Formula	Functional	Remark	Result
Pbca PdSe₂ (001)/P2₁/c NdS₂ (100) interface	r2SCAN+rVV10	-	work of separation W_sep 0.59 J/m²; minimum interfacial distance 3.29 angstrom; interface dipole potential -0.38 eV
CuPd (110)/TaB (111) stack	r2SCAN+rVV10	-	work of separation W_sep 4.08 J/m²; work of adhesion (capped at twice the metal surface energy) 3.90 J/m²; Young contact angle θY 0 degrees; interfacial separation 1.82 angstrom
I-42d CuAlSe2(101) on P63/mmc MoS2(0001)	r2SCAN+rVV10	-	work of separation W_sep 0.23 J/m²; minimum interfacial distance 2.27 angstrom; interface dipole potential 0.31 eV
F-43m InSb(110) on I-42d ZnSnP2(110)	r2SCAN+rVV10	-	work of separation W_sep 0.83 J/m²; minimum interfacial distance 2.54 angstrom; interface dipole potential -0.62 eV
Pnma Nb₂C (100)/I4̄2d CuPN₂ (110) interface	r2SCAN+rVV10	this method failed a lab check: work of separation	work of separation W_sep 3.55 J/m²
Pm3̄m TaIr₃ (100)/I4/mmm Ba₂ZrO₄ (001) interface	r2SCAN+rVV10	this method failed a lab check: work of separation	work of separation W_sep 1.56 J/m²
I4₁/amd Sn (100)/Pnma Ir₂Si (100) interface	r2SCAN+rVV10	-	work of separation W_sep 3.28 J/m²; minimum interfacial distance 2.60 angstrom; interfacial contact potential -0.56 eV
Imma BaAg₂ (011)/P4₂/mnm Ti₂N (110) interface	r2SCAN+rVV10	-	work of separation W_sep 1.82 J/m²; minimum interfacial distance 2.71 angstrom; interfacial contact potential -1.04 eV
P21/c ZnAs2(100) on Pnma Sb2Se3(101)	r2SCAN+rVV10	-	work of separation W_sep 0.39 J/m²; minimum interfacial distance 2.51 angstrom; interface dipole potential -0.32 eV
P6₃/mmc NbSe₂ (0001)/P6₃/mmc Ti₃Al (0001) interface	r2SCAN+rVV10	-	work of separation W_sep 2.85 J/m²; minimum interfacial distance 2.47 angstrom; interfacial contact potential 1.31 eV
P6₃/mmc Ti₃Al (0001)/Pnma LaYO₃ (110) interface	r2SCAN+rVV10	this method failed a lab check: work of separation	work of separation W_sep 2.09 J/m²
Fm3̄m YSe (100)/P4/mmm BaNb₇O₉ (001) interface	r2SCAN+rVV10	-	work of separation W_sep 2.01 J/m²; minimum interfacial distance 2.41 angstrom; interfacial contact potential -0.46 eV
R-3m RbErS2(0001) on R-3m Bi2Se3(0001)	r2SCAN+rVV10	-	work of separation W_sep 0.30 J/m²; minimum interfacial distance 3.66 angstrom; interface dipole potential -2.58 eV
P4₁2₁2 TeO₂ (100)/C2/c Lu₂SiO₅ (111̄) interface	r2SCAN+rVV10	-	work of separation W_sep 1.02 J/m²; minimum interfacial distance 2.17 angstrom; interface dipole potential 0.19 eV
I4₁/a HfGeO₄ (001)/P3̄m1 Pr₂O₂Se (0001) interface	r2SCAN+rVV10	-	work of separation W_sep 0.74 J/m²; minimum interfacial distance 2.01 angstrom; interface dipole potential 0.78 eV
Im3̄m Fe (110)/I4/mmm TiH₂ (101) interface	r2SCAN+rVV10	-	work of separation W_sep 3.37 J/m²; minimum interfacial distance 1.76 angstrom; interfacial contact potential 0.93 eV